Simulation summary

crystal & space group & functional & remark & result \\
\hline
La$_{2}$Cu$_{2}$I & P-6m2, #187 & DFT (PBEsol) & - & smallest principal value of the phonon-limited resistivity tensor at 300 K 59.54 μΩ cm; electrical resistivity anisotropy ratio (max/min) 4.88; resistivity of a square wire of width 8 nm at 300 K 73.3 μΩ cm \\
In$_{4}$SiO$_{4}$ & I4$_{1}$/a, #88 & r2SCAN meta-GGA & - & m*$_{DOS}$,e 0.60 m₀; smallest principal value of the conduction-band effective mass tensor 0.38 m₀; electron effective mass in the heaviest direction 0.39 m₀; energy separation to the next conduction band at the CBM 0.68 eV; m*$_{DOS}$,h 4.21 m₀; m$_{h}$* along the lightest direction 0.67 m₀ \\
ScBeZn & Imma, #74 & linear response in PBEsol & - & electron-phonon coupling constant λ 0.51 \\
CsKTlAsS3 & P1 & at 0 K, r2SCAN+rVV10 & - & maximum clamped Pockels coefficient r^S 7.80 pm/V; clamped (n³r)_max 71.3 pm/V; maximum clamped n³r/ε (ε along the applied field) 7.44 pm/V \\
YRh$_{4}$Be$_{6}$ & P-6m2, #187 & r2SCAN meta-GGA & - & density ρ 6.79 g/cm^3; energy relative to competing phases 270 meV per atom; atomization energy per atom 4.80 eV/atom; D(E$_{F}$) 0.33 per eV per atom \\
Sn2Ta2O7 & Cc & r2SCAN meta-GGA & - & net spin moment 0.0 Bohr magnetons per atom \\
RbNbB2O6 & Pmn21 & r2SCAN meta-GGA & - & E$_{f}$ -2.7 eV/atom \\
Sr$_{2}$N & P-3m1, #164 & r2SCAN meta-GGA & - & E$_{f}$ -0.7 eV/atom \\
calcite-type AlBO$_{3}$ & - & an independent-particle absorption spectrum (r2SCAN, shifted to HSE06's gap) & by direct transitions alone, 0.59 eV above the indirect gap & optical absorption edge taken at α = 1 μm⁻¹ 8.54 eV \\
RbBeF$_{3}$ & Cmc2$_{1}$, #36 & r2SCAN meta-GGA & - & net spin moment 0.0 Bohr magnetons per atom \\
In$_{2}$PoSe$_{2}$ & R3m, #160 & r2SCAN+rVV10 & - & net spin moment 0.0 Bohr magnetons per atom \\
SrPtAs & I41md & r2SCAN meta-GGA & - & E$_{f}$ -1.2 eV/atom \\